Compound & Space group & System & Functional & Remark & Result \\
\hline
aluminum nitride AlN & - & Hf replacing Al, charge 0, spin 1/2, about Cs symmetry, nucleus: Al with 4 N at 1.87 to 1.90 Å, 5.33 Å from the atom with the most spin, mean of 2 alike & r2SCAN on HSE06 geometries & the isotropic part lacks core polarization & ²⁷Al isotropic hyperfine coupling constant 26.7 MHz; b(²⁷Al) = (A_∥ − A_iso)/2 1.24 MHz \\
monoclinic HfO2 & P2_1/c & Ta–Y complex (Ta_Hf–Y_Hf), charge +1, spin 1/2, about C1 symmetry, nucleus: Hf with 7 O at 2.06 to 2.18 Å, 2.15 Å from the atom with the most spin & r2SCAN on HSE06 geometries & - & integrated spin magnetization in the atom's Voronoi volume -0.016 electrons \\
gas-phase ligand exchange between W(CH3)6 and BH3 to form WH(CH3)5 and BH2CH3 & - & - & transition-state theory with Eckart tunneling on ωB97M-V//ωB97X-D3(BJ) (ωB97X-V for some structures) & not checked against measurements; overstated, as the saddle lies below the reactants & log10 of the reaction efficiency k/k_coll at 100 °C in the high-pressure limit -3.7; log10 of the reaction efficiency k/k_coll at 200 °C in the high-pressure limit -3.8; log10 of the reaction efficiency k/k_coll at 300 °C in the high-pressure limit -3.8; log10 of the reaction efficiency k/k_coll at 400 °C in the high-pressure limit -3.8 \\
N substituting for O in a TiN(001)/monoclinic HfO2(010)/TiN(001) stack carrying 7.5 extra O atoms per nm² & - & site in the monoclinic-phase HfO2 film with 3 Hf bonds, 4.5 Å from the electrode's outermost plane at interface 1, 9.4×10¹³ cm⁻² & LAK & one site in one model & charge state adopted at the electrode's Fermi energy -1 e; electron transfer to the electrode from the defect (QTAIM/Bader), number of electrons -0.35; Q_Bader(N) -1.75 e \\
gaseous GaMe2(dmp) & - & name: (3-dimethylaminopropyl)dimethylgallium & G0W0@ωB97X-D3(BJ)//ωB97X-D3(BJ) & not checked against measurements & binding energy of occupied level 8, counted from the highest, with levels of like energy grouped 13.3 eV; binding energy of occupied level 9, counted from the highest, with levels of like energy grouped 13.3 eV; binding energy of occupied level 10, counted from the highest, with levels of like energy grouped 13.9 eV; binding energy of occupied level 11, counted from the highest, with levels of like energy grouped 14.6 eV; binding energy of occupied level 12, counted from the highest, with levels of like energy grouped 15.2 eV; binding energy of occupied level 13, counted from the highest, with levels of like energy grouped 16.1 eV \\
fluorine-passivated Si(100)-2×1 surface with one fluorine atom on each dimer atom & - & etch step F2(g) → F (on a further Si) + F (on the site's neighbour Ge and the site's own Si), with the surface's Ge-Si (the named bond) parted (the first reaction of F2 near the Si-Ge back bond of (*Ge)(*Si)(*SiF)SiF; Ge in place of one of the site's Si neighbours), 1.18 nm² supercell & rev-vdW-DF2//r2SCAN+rVV10 & not checked against measurements & E_ads of the reactant (negative if bound) -0.11 eV; ΔE_rxn from isolated reactants to product -5.61 eV \\
zinc-blende InP & F-43m & Ta on In's site, in its lowest form at each charge & HSE & - & diagonal component of the isotropic elastic dipole tensor, P_11 = P_22 = P_33 (charge state 0, positive for lattice expansion) -1.9 eV \\
O vacancy with 2 added H atoms near the amorphous SiO2/amorphous InGaZnO4 interface & - & within non-crystalline SiO2, 5.6 Å from interface no. 2 & HSE & one site in one model; the passivant doesn't stay bonded at the defect; includes a wider rearrangement of the stack; an unsure charge correction; its depth differs with its charge; not checked against measurements & E_reaction (passivation, H2 reservoir) at E_F = E_midgap of amorphous InGaZnO4, negative for exothermic -3.87 eV \\
gallium antimonide GaSb & - & vacancy–H complex (V_Ga–H_i), lowest-energy configuration for each charge state & HSE & not checked against measurements & charge-state -2 relaxation volume, Fermi level pinned to the valence band edge -12.1 Å³; ΔV_rel (q = -2, E_F = E_C) -61.0 Å³; linear strain dependence of the formation energy under in-plane biaxial tension on (001), defect charge -2, Fermi level pinned at the valence band edge 47 meV/%; rate of change of the formation energy with uniaxial-stress tensile strain along [110], q = -2, Fermi energy at the valence band edge, lowest value over orientations 19 meV/%; maximum strain derivative of the defect formation energy over orientations, uniaxial tension along [110], charge state -2, Fermi level at the VBM 27 meV/% \\
MgZnSe2 & P-4m2 & Ir on Zn's site, an ordered alloy & HSE & - & ZPL (e⁻ capture at q = +1) 1.97 eV; d_FC (electron capture, initial charge state +1) 0.48 eV; average vibrational quantum for electron capture by a centre of charge +1 26 meV; Huang–Rhys factor S (lower bound, electron capture, q = +1) 18.7; classical electron capture barrier for charge state +1 1.16 eV; E_em (radiative e⁻ capture, initial charge +1) 1.49 eV \\
alpha-Al2O3 & R-3c & Ge–Si complex (Ge_Al–Si_Al), lowest-energy configuration for each charge state & HSE & not checked against measurements & minimum principal component of the elastic dipole tensor for q = 0 (positive = expansive) 10.1 eV; intermediate eigenvalue of the elastic dipole tensor in charge state 0 (positive for lattice expansion) 15.6 eV; largest principal value of the elastic dipole tensor in charge state 0 (positive for lattice expansion) 15.6 eV \\
Mo(110) with a (2×1) half-layer of O in threefold hollows & - & gain peak (mostly the C-H stretch of CH3 bonded to N; the higher in wavenumber of 2 such) in the infrared difference spectrum (after less before, reacting groups only, field normal to the surface, 20 cm-1 line width) of the step SiMe3(NMe2) → SiMe3* + NMe2*, 1.1 nm² supercell & r2SCAN+rVV10 & not checked against measurements; the product may have lower forms & ΔI_IR gained per cell (equal-height single line) 16 km/mol \\
a bilayer of α-In2Se3-type In2S3 (fourfold side down) on α-In2Se3-type In2S3 (fourfold side up) in AcBbA BcCaB stacking & - & under a vertical pressure of 8 GPa, sites lettered from the bottom, anions in capitals & LDA & not checked against measurements; a layer's own planes slip at some shifts, so it may keep its form only by symmetry & interlayer gap Δz between the interfacial atomic planes 2.254 Å; dipole potential step (upper vacuum relative to lower vacuum) 32.2 mV; in-plane rigid-layer mode frequency 35.0 cm-1; out-of-plane rigid-layer mode frequency 57.3 cm-1; average electrostatic potential at the top-layer atoms relative to the bottom-layer atoms 41.2 mV \\
reaction CoH(PF3)4(g) + Si2H6(g) → CoSi2(s) + 4 PF3(g) + 7/2 H2(g) & - & - & r2SCAN+rVV10//rev-vdW-DF2 & this method missed its lab check, putting depositions too far uphill & ΔE_rxn (electronic) 1.10 eV; Δ_rG at 200 °C, p_i = 1 bar for every gas -2.80 eV; Δ_rG at 300 °C, p_i = 1 bar for every gas -3.52 eV; Δ_rG at 400 °C, p_i = 1 bar for every gas -4.25 eV \\
amorphous multicomponent oxide with In, Ga and Zn cations in a mole ratio of 2:3:1 & - & O atom (bonded to 2 In and 1 Ga; 3.23 Å from the defect) at an O vacancy holding one H (charge +1; as H on metal; the missing O was bonded to 1 In and 2 Ga; nearest metals Ga at 1.8 Å, In at 1.9 Å, Ga at 2.8 Å, Ga at 3.3 Å and Ga at 3.4 Å) & r²SCAN & not checked against measurements; a learned potential made the glass; without the cell's charged background, about 0.2 eV higher per unit of positive charge; with the core hole its sign may differ & initial-state O 1s core-level shift (CLS) from the mean O binding energy in the defect-free film -0.31 eV; change in the atom's initial-state O 1s binding energy on introducing the defect 0.05 eV \\
amorphous gallium-zinc oxide (5:1 Ga:Zn) & - & O atom (bonded to 3 Ga; 3.19 Å from the defect) at two interstitial H from a split H2 (charge 0; as one H on metal and a hydroxyl; the metals nearest to either H are Ga at 1.6 Å, Ga at 2.4 Å, Ga at 2.5 Å, Zn at 2.8 Å and Ga at 3.0 Å) & LAK on r2SCAN geometries & such values missed their lab check; a learned potential made the glass & ¹⁷O quadrupole coupling constant (C_Q) 5.47 MHz \\
fluorinated (110)-oriented rutile SnO2 with a surface fluorine concentration of 9.3 atoms nm⁻² & - & reaction Sn(dmae)3* + F* → Sn vacancy + SnF(dmae)3(g) (dmae = 2-dimethylaminoethoxide) at a top Sn atom (originally bonded to 5 O and 1 F), surface unit cell of 1.29 nm² & r2SCAN+rVV10 & not checked against measurements; a state may be metastable; crowded by its periodic images; sensitive to the slab's thickness & desorption energy of the volatile etch product 4.19 eV \\
Si-doped InN (P63mc, 6.25% of In sites substituted, 2.0×10²¹ cm⁻³) & - & periodically doped with neutral impurities, r2SCAN cell parameters from before doping, excluding SOC & HSE06 on r2SCAN geometries & not checked against measurements & number of conduction-band electrons per donor 1; computed host bandgap before doping 0.668 eV \\
intermetallic NiAl & Pm-3m & Ca diffusing by the vacancy mechanism, Ca_Ni + V_Ni start, lowest-energy pair with Ca on the Al site, rich limits from the elemental phases or spontaneous vacancy formation, competing phases ignored & RPBE on r2SCAN geometries & the same calculation in r2SCAN missed its lab check; may not be converged with the cell's size; an upper bound; diffusion in real samples may be far faster & activation energy of diffusion with equilibrium vacancies, Ni-rich 3.29 eV; activation energy of diffusion with equilibrium vacancies, Al-rich 2.25 eV \\
gas-phase reaction Sc(SiH3)Cl2 → ScCl2 + SiH3 & - & - & a collision-limit estimate on ωB97M(2)//PBE0-D3(BJ) & not checked against measurements & upper-limit estimate of log10(k_∞ / s⁻¹) at T = 400 °C -0.2 \\
O interstitial (O_i) near the interface, m-HfO2(001) on a-SiO2 & - & 5.2 Å deep in a-SiO2 from interface 2, 1 O + 2 Si bonded in charge state +1, 2 Si bonded in charge state -2 & r²SCAN & one site in one model; the defect moves or rebonds away from this site; not converged with the cell's size; the same calculation in HSE06 missed its lab check & 0/-2 transition energy with respect to the valence-band top of monoclinic HfO2 1.59 eV \\
Pd2Si & P-62m & Cd on Pd's site, the lowest of the inequivalent sites, rich limits set by the pure elements or spontaneous vacancies, ignoring other compounds & RPBE on r2SCAN geometries & not checked against measurements & Cd impurity formation energy in the Pd-rich limit, referenced to bulk Cd 1.07 eV; Cd impurity formation energy in the Si-rich limit, referenced to bulk Cd 0.08 eV \\
reaction 6 AlH3(N(CH3)3)(g) + RuO4(g) → RuAl6(s) + 6 N(CH3)3(g) + 5 H2(g) + 4 H2O(g) & - & - & ωB97M(2) with measured sublimation enthalpies and rev-vdW-DF2's formation energy of the solid & the same calculation in ωB97M-V missed its lab check & ΔH(298 K) of reaction -8.48 eV \\
amorphous gallium-zinc oxide (1:2 Ga:Zn) & - & Ga atom (bonded to 4 O at 1.82 to 1.85 Å), quenched, defect-free, sample ID 4 & HSE06 on r2SCAN geometries & such values missed their lab check; a learned potential made the glass & ⁷¹Ga quadrupolar coupling constant C_Q 7.8 MHz \\